First-principles data

At the r2SCAN+rVV10 level, polar orthorhombic (Pca21) ZrO2 ((001) film at -2% biaxial strain) shows an average AIM (Bader) charge of Zr of 2.69 e and an average AIM (Bader) charge of O of -1.34 e.

At the r2SCAN+rVV10 level, Zr-doped monoclinic HfO₂ (P21/c, 25% of cation sites) with the dopants successively filling adjacent cation planes perpendicular to the a axis of the polar phase (unstrained Hf₂₄Zr₈O₆₄ supercell) shows an average AIM (Bader) charge of Zr of 2.68 e, an average AIM (Bader) charge of Hf of 2.72 e and an average AIM (Bader) charge of O of -1.36 e.

According to r2SCAN+rVV10, monoclinic ZrO₂ (P21/c) missing 1.56% of its O atoms, with the resulting vacancies uncompensated (epitaxially constrained to the polar phase's -2% biaxially strained (001) plane, in its own most stable orientation, Zr₃₂O₆₃ cell) has an average AIM (Bader) charge of Zr of 2.64 e and an average AIM (Bader) charge of O of -1.34 e.

At the r2SCAN+rVV10 level, antipolar orthorhombic (Pbca) HfO2 with Zr on 50% of the cation sites, with the dopants filling adjacent cation planes in turn, normal to the polar phase's c axis (unstrained Hf₁₆Zr₁₆O₆₄ supercell) shows an average AIM (Bader) charge of Zr of 2.69 e, an average AIM (Bader) charge of Hf of 2.73 e and an average AIM (Bader) charge of O of -1.36 e.

According to r2SCAN+rVV10, antipolar orthorhombic (Pbca) HfO2 with Zr on 75% of the cation sites, with the dopants filling adjacent cation planes in turn, normal to the polar phase's c axis (stress-free, Zr24Hf8O64 cell) has an average AIM (Bader) charge of Zr of 2.69 e, an average AIM (Bader) charge of Hf of 2.73 e and an average AIM (Bader) charge of O of -1.35 e.

According to r2SCAN+rVV10, tetragonal (P42/nmc) ZrO2 with N on 3.12% of the anion sites and F on 3.12% of the anion sites (stress-free, Zr32O60N2F2 cell) has an average AIM (Bader) charge of Zr of 2.69 e, an average AIM (Bader) charge of O of -1.35 e, an average AIM (Bader) charge of N of -1.69 e and an average AIM (Bader) charge of F of -0.81 e.

At the r2SCAN+rVV10 level, polar orthorhombic (Pca21) ZrO2 with Se on 6.25% of the anion sites (unstrained Zr₃₂O₆₀Se₄ supercell) shows an average AIM (Bader) charge of Zr of 2.64 e, an average AIM (Bader) charge of O of -1.34 e and an average AIM (Bader) charge of Se of -1.03 e.

At the r2SCAN+rVV10 level, polar orthorhombic ZrO₂ (Pca2₁) with N on 3.12% of anion sites, charge-compensated by vacancies on 1.56% of O sites (film orientation: (001), biaxial strain: -2%, cell: Zr₃₂O₆₁N₂) shows an average AIM (Bader) charge of Zr of 2.67 e, an average AIM (Bader) charge of O of -1.35 e and an average AIM (Bader) charge of N of -1.68 e.

At the r2SCAN+rVV10 level, o-ZrO₂ (Pca2₁, polar) with 6.25% of O sites vacant and uncompensated (unstrained Zr₃₂O₆₀ supercell) shows an average AIM (Bader) charge of Zr of 2.53 e and an average AIM (Bader) charge of O of -1.35 e.

According to r2SCAN+rVV10, tetragonal (P42/nmc) ZrO2 with N on 6.25% of the anion sites and compensating vacancies on 3.12% of the O sites (stress-free, Zr32O58N4 cell) has an average AIM (Bader) charge of Zr of 2.67 e, an average AIM (Bader) charge of O of -1.35 e and an average AIM (Bader) charge of N of -1.76 e.